Calculated properties

Compound; System; Functional; Remark; Result
pristine Mo(110); "HfCl4 adsorbed on a full inhibitor layer of butanal (bound by butanal → C4H7O* + ½ H2; 5.9 per nm²), 1.54 nm² surface unit cell"; transition-state theory on optB88-vdW//r2SCAN+rVV10; "not checked against measurements; with estimated vibrations"; "Arrhenius desorption activation energy of the intact molecule at 250 °C 0.49 eV; log10[k_des,mol (s⁻¹)] at 150 °C 10.6; log10[k_des,mol (s⁻¹)] at 250 °C 11.7; log10[k_des,mol (s⁻¹)] at 350 °C 12.5"
amorphous HfO2 with 6.7 OH per nm²; "MoCl5 adsorbed on a full inhibitor layer of acetic acid (bound by AcOH + OH* → C2H3O2* + H2O; 6.7 per nm²), 1.19 nm² cell"; transition-state theory on r2SCAN+rVV10; "not checked against measurements; one patch of a glass that a learned potential made; with estimated vibrations"; "Arrhenius desorption activation energy of the intact molecule at 400 °C 1.30 eV; log10 of the attempt frequency for molecular desorption in s⁻¹ at 400 °C 19.1; log10[k_des,mol (s⁻¹)] at 250 °C 6.5; log10[k_des,mol (s⁻¹)] at 400 °C 9.3; log10[k_des,mol (s⁻¹)] at 550 °C 11.1"
amorphous Al2O3 with 7.2×10¹⁴ OH/cm²; dichlorobis(cyclopentadienyl)hafnium adsorbed, 1.11 nm² surface unit cell; transition-state theory on HSE06-D3(BJ)//r2SCAN+rVV10; "not checked against measurements; one patch of a glass that a learned potential made; the slab has a lower form"; "Arrhenius desorption activation energy of the intact molecule at 250 °C 1.41 eV; log10[k_des,mol (s⁻¹)] at 150 °C 1.7; log10[k_des,mol (s⁻¹)] at 250 °C 4.9; log10[k_des,mol (s⁻¹)] at 350 °C 7.1; log10[k_des,mol (s⁻¹)] at 450 °C 8.6"
amorphous SiO2 with 4.1×10¹⁴ OH/cm²; "bis(cyclopentadienyl)ruthenium adsorbed on a full inhibitor layer of butylphosphonic acid (bound by BuPO3H2 + OH* → PC4H10O3* + H2O; 3.4 per nm²), less one molecule per cell,, 1.45 nm² surface unit cell"; transition-state theory on optB88-vdW//r2SCAN+rVV10; "not checked against measurements; one patch of a glass that a learned potential made; the slab has a lower form; with estimated vibrations"; "Arrhenius desorption activation energy of the intact molecule at 250 °C 1.15 eV; log10[k_des,mol (s⁻¹)] at 150 °C 2.5; log10[k_des,mol (s⁻¹)] at 250 °C 5.2; log10[k_des,mol (s⁻¹)] at 350 °C 7.0"
clean C54-TiSi2(001); butanethiol adsorbed, 1.57 nm² surface unit cell; transition-state theory on r2SCAN+rVV10; "not checked against measurements; the slab has a lower form"; "Arrhenius desorption activation energy of the intact molecule at 250 °C 1.35 eV; log10 of the attempt frequency for molecular desorption in s⁻¹ at 250 °C 17.9; log10[k_des,mol (s⁻¹)] at 150 °C 1.8; log10[k_des,mol (s⁻¹)] at 250 °C 4.9; log10[k_des,mol (s⁻¹)] at 350 °C 7.0; log10[k_des,mol (s⁻¹)] at 450 °C 8.5"
pristine Ru(0001); "(ethylcyclopentadienyl)(pyrrolyl)ruthenium adsorbed on a full inhibitor layer of acetylacetone (enol) (bound by Hacac → C5H7O2* + ½ H2; 2.5 per nm²), 1.57 nm² surface unit cell"; transition-state theory on rev-vdW-DF2//r2SCAN+rVV10; "not checked against measurements; with estimated vibrations"; "Arrhenius desorption activation energy of the intact molecule at 250 °C 0.72 eV; log10[k_des,mol (s⁻¹)] at 150 °C 9.4; log10[k_des,mol (s⁻¹)] at 250 °C 11.1; log10[k_des,mol (s⁻¹)] at 350 °C 12.2"
amorphous Si3N4 with surface densities of 4.3 NH2 and 4.3 NH per nm²; "HfCl4 adsorbed on a full inhibitor layer of benzenethiol (bound by PhSH + NH2* → C6H5S* + NH3; 3.4 per nm²), less one molecule per cell,, 1.16 nm² surface unit cell"; transition-state theory on HSE06-D3(BJ)//r2SCAN+rVV10; "not checked against measurements; one patch of a glass that a learned potential made; the slab has a lower form; with estimated vibrations"; "Arrhenius desorption activation energy of the intact molecule at 250 °C 1.53 eV; log10[k_des,mol (s⁻¹)] at 150 °C 0.3; log10[k_des,mol (s⁻¹)] at 250 °C 3.8; log10[k_des,mol (s⁻¹)] at 350 °C 6.2"
amorphous TiO2 with 4.1×10¹⁴ OH/cm²; "MoCl5 adsorbed on a full inhibitor layer of aniline (bound by aniline + OH* → C6H6N* + H2O; 2.7 per nm²), 1.46 nm² surface unit cell"; transition-state theory on HSE06-D3(BJ)//r2SCAN+rVV10; "not checked against measurements; its electronic state is in doubt; one patch of a glass that a learned potential made; with estimated vibrations"; "Arrhenius desorption activation energy of the intact molecule at 400 °C 1.61 eV; log10[k_des,mol (s⁻¹)] at 250 °C 3.1; log10[k_des,mol (s⁻¹)] at 400 °C 6.5; log10[k_des,mol (s⁻¹)] at 550 °C 8.7"
pristine W(110); "tetrakis(dimethylamido)hafnium adsorbed on a full inhibitor layer of butanethiol (bound by BuSH → C4H9* + S* + ½ H2; 2.7 per nm²), 1.48 nm² surface unit cell"; transition-state theory on r2SCAN+rVV10; "not checked against measurements; with estimated vibrations"; "Arrhenius desorption activation energy of the intact molecule at 250 °C 0.79 eV; log10 of the attempt frequency for molecular desorption in s⁻¹ at 250 °C 19.1; log10[k_des,mol (s⁻¹)] at 150 °C 9.7; log10[k_des,mol (s⁻¹)] at 250 °C 11.5; log10[k_des,mol (s⁻¹)] at 350 °C 12.7"
bare TiN(100) slab; "WF6 adsorbed on a full inhibitor layer of acetic acid (bound by AcOH → C2H3O2* + ½ H2; 5.6 per nm²), 1.78 nm² surface unit cell"; transition-state theory on rev-vdW-DF2//r2SCAN+rVV10; "not checked against measurements; its electronic state is in doubt; the adsorbed precursor is ionized, so this holds only at about one per cell; with estimated vibrations"; "Arrhenius desorption activation energy of the intact molecule at 400 °C 0.68 eV; log10[k_des,mol (s⁻¹)] at 250 °C 8.9; log10[k_des,mol (s⁻¹)] at 400 °C 10.4; log10[k_des,mol (s⁻¹)] at 550 °C 11.3"
amorphous Ta2O5 with 4.7×10¹⁴ OH/cm²; methoxo(methyl)bis(methylcyclopentadienyl)hafnium adsorbed, 1.27 nm² surface unit cell; transition-state theory on r2SCAN+rVV10; "not checked against measurements; one patch of a glass that a learned potential made; the adsorbed molecule has a nearly broken bond; the slab has a lower form"; "Arrhenius desorption activation energy of the intact molecule at 250 °C 1.79 eV; log10 of the attempt frequency for molecular desorption in s⁻¹ at 250 °C 21.8; log10[k_des,mol (s⁻¹)] at 150 °C 0.4; log10[k_des,mol (s⁻¹)] at 250 °C 4.5; log10[k_des,mol (s⁻¹)] at 350 °C 7.2; log10[k_des,mol (s⁻¹)] at 450 °C 9.2"
pristine Cu(111); 3-hexyne adsorbed, 0.88 nm² surface unit cell; transition-state theory on rev-vdW-DF2//r2SCAN+rVV10; this method missed its lab check on desorption; "Arrhenius desorption activation energy of the intact molecule at 250 °C 1.37 eV; log10[k_des,mol (s⁻¹)] at 150 °C 2.3; log10[k_des,mol (s⁻¹)] at 250 °C 5.4; log10[k_des,mol (s⁻¹)] at 350 °C 7.5; log10[k_des,mol (s⁻¹)] at 450 °C 9.0"
bare WC(0001), ending in W; MoCl5 adsorbed, 0.88 nm² surface unit cell; transition-state theory on rev-vdW-DF2//r2SCAN+rVV10; "not checked against measurements; a lower, reacted state exists; the adsorbed molecule has a nearly broken bond"; "Arrhenius desorption activation energy of the intact molecule at 250 °C 5.84 eV; log10[k_des,mol (s⁻¹)] at 150 °C -50.8; log10[k_des,mol (s⁻¹)] at 250 °C -37.5; log10[k_des,mol (s⁻¹)] at 350 °C -28.5; log10[k_des,mol (s⁻¹)] at 450 °C -22.0"